First-principles data

r2SCAN+rVV10 gives an antipolar o-Hf₀.₅Zr₀.₅O₂ (010) film (Pbca, freestanding, 6 cation layers thick) (indexed with a = 10.0 Å, b = 5.2 Å, c = 5.1 Å, alternating Hf/Zr layers, coverage of 2 HF per 51 Å² surface cell on each side) (remark: not checked against measurements) a surface stress component parallel to the 5.06 Å lattice vector (positive = tensile) of -0.10 N/m, a surface stress component perpendicular to the 5.06 Å axis (positive in tension) of -0.40 N/m and a shear surface stress abs(f_12) (axis 1 along the 5.06 Å lattice vector) of 0.00 N/m.